Computed values

Crystal, Symmetry, System, Method, Remark, Surface formation energy [J/m²]
NaCuTe, P4/nmm, (112) surface, r²SCAN, -, 0.27
stannite Cu2ZnGeSe4, I-42m, (110) surface, r²SCAN, -, 0.48
RbScO2, R-3m, (10-11) surface, r2SCAN+rVV10, -, 0.78
Co2Ta4Se13, "C2/m, #12", "(20-1) facet, spin-restricted", r2SCAN+rVV10, -, 0.18
Hf4N3, "R3m, #160", (10-11) facet, r2SCAN+rVV10, -, 2.34
dimorphite (As4S3), -, (021) facet, r2SCAN+rVV10, -, 0.17
YHf5N4, "C2/m, #12", (401) facet, r²SCAN, -, 2.00
Sc3Ir5Si2, "P4/mbm, #127", (311) facet, r2SCAN+rVV10, -, 2.17
Nb4NiGa, "P4/mcc, #124", "(101) facet, spin-restricted", r²SCAN, -, 2.49
Rb5YO4, "Pmmn, #59", (001) facet, r²SCAN, -, 0.35
CuAlSnS4, "P4122, #91", (211) facet, r2SCAN+rVV10, may be polar, 0.77
Nb6OsPd, "I4/mmm, #139", (312) facet, r²SCAN, -, 2.58
VS2I2, P-1, (-111) surface, r2SCAN+D4, -, 0.15
ordered Nb3In0.5Al0.5, "Pm-3, #200", (321) facet, r²SCAN, -, 2.12
Er4OsBr4, C2/c, (310) surface, r²SCAN, -, 0.19
Y17Bi6SbO36, "P1, #1", (210) facet, r²SCAN, perhaps lowered by a distortion, 0.99
TbTa2Os2, "I4/mmm, #139", (103) facet, r²SCAN, -, 2.16
W4Re, "Fmmm, #69", (001) facet, r²SCAN, -, 3.26
La2Ir2Si, C2/c, (110) surface, r²SCAN, -, 1.08
LaMg2Si2, "P4/mmm, #123", (111) facet, r²SCAN, -, 0.97
K4BaI6, Cmcm, (025) surface, r2SCAN+rVV10, may be polar, 0.28
Zn(N3)2, P21/c, (011) surface, r2SCAN+rVV10, -, 0.23
MnP-type MoAs, -, (101) facet, r²SCAN, -, 1.13
eta-Ti3NiAl2N, -, "(211) facet, spin-restricted", r²SCAN, -, 2.38
Mn3CoSi, "P213, #198", (111) facet, r²SCAN, -, 1.89
Hf2MoSi2, "P4/mbm, #127", (301) facet, r²SCAN, -, 2.47
Zn4Se3S, R3m, (11-23) surface, r²SCAN, -, 0.59
Nb5Ga13, Cmmm, (191) surface, r²SCAN, -, 1.57
CdIn2SnP4, "I-42m, #121", (102) facet, r²SCAN, -, 0.73
Nb4C2P, Cmcm, (130) surface, r²SCAN, -, 1.65
Y2In3, "P4/mbm, #127", (310) facet, r²SCAN, -, 0.95
LiNiVO4, "Imma, #74", (100) facet, r²SCAN, -, 1.17